DFT results

With r2SCAN+SOC, we obtain for Ca2Ag (space group I4/mcm, #140) a DOS within ~0.2 eV of E_F of 0.720 states/eV per atom.

Calculations on HfTiNbPd (space group P4mm, #99) with HSE yield a DOS within ~0.2 eV of E_F of 0.665 states/eV per atom and an avg. Fermi velocity v_F of 5.192 10⁵ m/s.

With vdW-DF3-opt2, we obtain for YAgAl(10-10) surface (space group P-62m, #189) (thickness t = 6.2 Å) (remark: doubtful) a DOS within ~0.2 eV of E_F of 0.880 states/eV per atom.

Calculations on a film with its surfaces parallel to the (100) planes of IrCuZnGa (~10 Å thick, outermost Cu replaced by Ag) with HSE (remark: doubtful) yield a DOS within ~0.2 eV of E_F of 0.257 states/eV per atom.

Calculations on BaSr2Ca3(110) surface (space group P4/mmm, #123) (thickness t = 6.5 Å) with r2SCAN+SOC yield a DOS within ~0.2 eV of E_F of 1.475 states/eV per atom.

With r2SCAN+SOC, we obtain for TiRuRhIn(110) surface (space group F-43m, #216) (thickness t = 4.4 Å) a DOS within ~0.2 eV of E_F of 0.681 states/eV per atom.

With r2SCAN+rVV10, we obtain for ordered Hf0.8Zr0.2Co(101) surface (space group P4/mmm, #123) (thickness t = 9.2 Å) a DOS within ~0.2 eV of E_F of 0.520 states/eV per atom, a spin polarization ratio near the Fermi energy of 30.84 % and a max. atomic spin moment m_s of 1.449 μ_B.

Calculations on HfZrTi2N4(110) surface (space group P4mm, #99) (thickness t = 11.0 Å) with LDA yield a DOS within ~0.2 eV of E_F of 0.380 states/eV per atom.

Calculations on TiPdZnAl(110) surface (space group F-43m, #216) (thickness t = 10.9 Å) with MS-PBEl yield a DOS within ~0.2 eV of E_F of 0.367 states/eV per atom.

With rev-vdW-DF2, we obtain for Mg3PdGa2Al3 (space group P-62m, #189) a DOS within ~0.2 eV of E_F of 0.350 states/eV per atom.

With r²SCAN, we obtain for Y3PS2 (space group P-3m1, #164) a DOS within ~0.2 eV of E_F of 0.358 states/eV per atom.

Calculations on the (100) surface of AuAg4In (space group Cmmm) (6.1 Å film) with r²SCAN (remark: doubtful) yield a DOS within ~0.2 eV of E_F of 0.289 states/eV per atom.

Calculations on the (101) surface of Ti4RhPd (space group P4/mmm) (11.6 Å film) with HSE12s yield a DOS within ~0.2 eV of E_F of 0.561 states/eV per atom.

Calculations on PdNiSn2(10-10) surface (space group P-3m1, #164) (thickness t = 13.9 Å) with GGA-PBEsol yield a DOS within ~0.2 eV of E_F of 0.521 states/eV per atom.

Calculations on LaRuNiAs2(100) surface (space group P4/nmm, #129) (thickness t = 6.4 Å) with r²SCAN yield a DOS within ~0.2 eV of E_F of 0.692 states/eV per atom.

Calculations on Ti2Rh3Cu(10-10) surface (space group P-3m1, #164) (thickness t = 11.1 Å) with rev-vdW-DF2 yield a DOS within ~0.2 eV of E_F of 0.646 states/eV per atom.

Calculations on the (110) surface of TiMn2Al (space group Fm-3m) (4.2 Å film) with LDA (remark: doubtful) yield a DOS within ~0.2 eV of E_F of 1.128 states/eV per atom, a spin polarization ratio near the Fermi energy of -49.99 % and a max. atomic spin moment m_s of 3.023 μ_B.

With r2SCAN+rVV10, we obtain for CoNiGe (space group P-62m) a DOS within ~0.2 eV of E_F of 0.882 states/eV per atom.

With GGA-PBEsol, we obtain for La2AgCu (space group Pmc21) a DOS within ~0.2 eV of E_F of 0.793 states/eV per atom.

With r²SCAN, we obtain for Nb2CoNi3(10-10) surface (space group P6_3/mmc, #194) (thickness t = 12.3 Å) a DOS within ~0.2 eV of E_F of 1.017 states/eV per atom, a spin polarization ratio near the Fermi energy of -8.54 % and a max. atomic spin moment m_s of 1.745 μ_B.

With LDA, we obtain for B2 BeCu(110) surface (thickness t = 9.4 Å) a DOS within ~0.2 eV of E_F of 0.265 states/eV per atom.

With r2SCAN+SOC, we obtain for SrPt2Ge(10-10) surface (space group P6_3/mmc, #194) (thickness t = 7.5 Å) (remark: doubtful) a DOS within ~0.2 eV of E_F of 0.517 states/eV per atom.

With GGA-PBEsol, we obtain for La3BiSe2 (space group P-3m1) a DOS within ~0.2 eV of E_F of 0.484 states/eV per atom, a Voigt–Reuss–Hill shear modulus of 33.76 GPa, a VRH-averaged elastic modulus E of 86.84 GPa, a C11 of 111.7 GPa, a C12 of 37.96 GPa and a C13 of 54.69 GPa.

Calculations on Zr2Zn3 (space group Fdd2, #43) with r2SCAN+SOC yield a DOS within ~0.2 eV of E_F of 0.870 states/eV per atom.

With r²SCAN, we obtain for Pt3Ge2Si2(001) surface (space group C2/m, #12) (thickness t = 14.9 Å) a DOS within ~0.2 eV of E_F of 0.365 states/eV per atom.

Calculations on A15 Mo(001) surface (thickness t = 10.6 Å) with HSE yield a DOS within ~0.2 eV of E_F of 0.633 states/eV per atom.

With GGA-PBEsol, we obtain for HfPd2In(110) surface (space group P4/mmm, #123) (thickness t = 7.1 Å) a DOS within ~0.2 eV of E_F of 0.638 states/eV per atom.

With WC, we obtain for Heusler MgNi2In(110) surface (space group Fm-3m, #225) (thickness t = 8.6 Å) a DOS within ~0.2 eV of E_F of 0.508 states/eV per atom.

Calculations on a film with its surfaces parallel to the (0001) planes of Au3Sb2 (slab thickness of about 8 Å) with WC yield a DOS within ~0.2 eV of E_F of 0.450 states/eV per atom.

With GGA-PBEsol, we obtain for HfTiInN(11-20) surface (space group P-3m1, #164) (thickness t = 7.9 Å) (remark: doubtful) a DOS within ~0.2 eV of E_F of 0.591 states/eV per atom.

With r²SCAN, we obtain for LuZn2 (space group Imma, #74) a DOS within ~0.2 eV of E_F of 0.453 states/eV per atom.

With r2SCAN+rVV10, we obtain for ScFe6Ge4(0001) surface (space group R-3m, #166) (thickness t = 13.1 Å) (remark: not the ground state) a DOS within ~0.2 eV of E_F of 0.467 states/eV per atom, a spin polarization ratio near the Fermi energy of -0.55 % and a max. atomic spin moment m_s of 2.908 μ_B.